Simulation summary

At the r²SCAN level, AlVZr in No. 99 shows a real part ε_1 of the complex permittivity for 633 nm light of 0.99 and an imaginary part of the dielectric constant at a wavelength of 633 nm of 26.
According to r²SCAN, IrTa4 in No. 87 has a real part ε_1 of the complex permittivity for 633 nm light of -5.1 and an imaginary part of the dielectric constant at a wavelength of 633 nm of 28.
According to r²SCAN, Au5Ba in No. 155 has a real part ε_1 of the complex permittivity for 633 nm light of -7.5 and an imaginary part of the dielectric constant at a wavelength of 633 nm of 11.
According to r²SCAN, AlFe5Ti4 in No. 123 has a real part ε_1 of the complex permittivity for 633 nm light of 22 and an imaginary part of the dielectric constant at a wavelength of 633 nm of 32.
According to r²SCAN, C4KO12Tl3 in No. 155 has a real part ε_1 of the complex permittivity for 633 nm light of 3.7 and an imaginary part of the dielectric constant at a wavelength of 633 nm of 1.6.
According to r²SCAN, manganese tetraboride in No. 58 has a real part ε_1 of the complex permittivity for 633 nm light of 16 and an imaginary part of the dielectric constant at a wavelength of 633 nm of 13.
At the r²SCAN level, Cu2Sn7Sr3 in No. 65 shows a real part ε_1 of the complex permittivity for 633 nm light of -7.7 and an imaginary part of the dielectric constant at a wavelength of 633 nm of 18.
At the r²SCAN level, AsHfSbTi in No. 187 shows a real part ε_1 of the complex permittivity for 633 nm light of 6.0 and an imaginary part of the dielectric constant at a wavelength of 633 nm of 18.
At the r²SCAN level, Mn2NbSi in No. 225 shows a real part ε_1 of the complex permittivity for 633 nm light of 11 and an imaginary part of the dielectric constant at a wavelength of 633 nm of 17.
According to r²SCAN, Ir2RhZn in No. 12 has a real part ε_1 of the complex permittivity for 633 nm light of -19 and an imaginary part of the dielectric constant at a wavelength of 633 nm of 30.
At the r²SCAN level, B8Nb7Ru6 in No. 175 shows a real part ε_1 of the complex permittivity for 633 nm light of 13 and an imaginary part of the dielectric constant at a wavelength of 633 nm of 35.
According to r²SCAN, AlMnV6 in No. 200 has a real part ε_1 of the complex permittivity for 633 nm light of -8.9 and an imaginary part of the dielectric constant at a wavelength of 633 nm of 29.
At the r²SCAN level, Au4Ba2InSi3 in No. 115 shows a real part ε_1 of the complex permittivity for 633 nm light of -2.1 and an imaginary part of the dielectric constant at a wavelength of 633 nm of 17.
According to r²SCAN, BaGeRhSn in No. 129 has a real part ε_1 of the complex permittivity for 633 nm light of -6.8 and an imaginary part of the dielectric constant at a wavelength of 633 nm of 14.
At the r²SCAN level, CaPd3Pt2 in No. 191 shows a real part ε_1 of the complex permittivity for 633 nm light of -10 and an imaginary part of the dielectric constant at a wavelength of 633 nm of 20.
At the r²SCAN level, Cu2SnZr2 in No. 127 shows a real part ε_1 of the complex permittivity for 633 nm light of 3.1 and an imaginary part of the dielectric constant at a wavelength of 633 nm of 20.
At the r²SCAN level, AuNbTiZn in No. 47 shows a real part ε_1 of the complex permittivity for 633 nm light of -2.9 and an imaginary part of the dielectric constant at a wavelength of 633 nm of 16.
According to r²SCAN, CoHf2Zr in No. 62 has a real part ε_1 of the complex permittivity for 633 nm light of -1.1 and an imaginary part of the dielectric constant at a wavelength of 633 nm of 23.
According to r²SCAN, Al4Sr3Zn2 in No. 187 has a real part ε_1 of the complex permittivity for 633 nm light of -4.5 and an imaginary part of the dielectric constant at a wavelength of 633 nm of 18.
At the r²SCAN level, Hf2NbRh5 in Pbam shows a real part ε_1 of the complex permittivity for 633 nm light of 6.3 and an imaginary part of the dielectric constant at a wavelength of 633 nm of 24.
At the r²SCAN level, SrFeRuGe2 in I-4m2 shows a real part ε_1 of the complex permittivity for 633 nm light of 5.6 and an imaginary part of the dielectric constant at a wavelength of 633 nm of 16.
According to r²SCAN, BaCaZn4 in No. 71 has a real part ε_1 of the complex permittivity for 633 nm light of -13 and an imaginary part of the dielectric constant at a wavelength of 633 nm of 8.5.
According to r²SCAN, La2PtSn3 in No. 25 has a real part ε_1 of the complex permittivity for 633 nm light of 1.2 and an imaginary part of the dielectric constant at a wavelength of 633 nm of 20.
At the r2SCAN+rVV10 level, CoIrTe4 in No. 10 shows a real part ε_1 of the complex permittivity for 633 nm light of 3.4 and an imaginary part of the dielectric constant at a wavelength of 633 nm of 18.
At the r²SCAN level, cobalt digermanide in No. 12 shows a real part ε_1 of the complex permittivity for 633 nm light of 14 and an imaginary part of the dielectric constant at a wavelength of 633 nm of 24.
According to r²SCAN, AsBTa2 in No. 194 has a real part ε_1 of the complex permittivity for 633 nm light of 2.4 and an imaginary part of the dielectric constant at a wavelength of 633 nm of 19.
At the r²SCAN level, Pd2CuZn in P4/mmm shows a real part ε_1 of the complex permittivity for 633 nm light of -8.3 and an imaginary part of the dielectric constant at a wavelength of 633 nm of 18.
According to r²SCAN, Ag12Al3Ga in No. 123 has a real part ε_1 of the complex permittivity for 633 nm light of -18 and an imaginary part of the dielectric constant at a wavelength of 633 nm of 10.
According to r²SCAN, CLu3Tl in No. 221 has a real part ε_1 of the complex permittivity for 633 nm light of 9.6 and an imaginary part of the dielectric constant at a wavelength of 633 nm of 20.
At the r²SCAN level, As6Rh7Y4 in No. 229 shows a real part ε_1 of the complex permittivity for 633 nm light of 5.1 and an imaginary part of the dielectric constant at a wavelength of 633 nm of 22.
According to r²SCAN, Al3La2Si4 in No. 64 has a real part ε_1 of the complex permittivity for 633 nm light of -0.72 and an imaginary part of the dielectric constant at a wavelength of 633 nm of 35.
At the r²SCAN level, Ga5Mg5Zn2 in No. 12 shows a real part ε_1 of the complex permittivity for 633 nm light of -18 and an imaginary part of the dielectric constant at a wavelength of 633 nm of 27.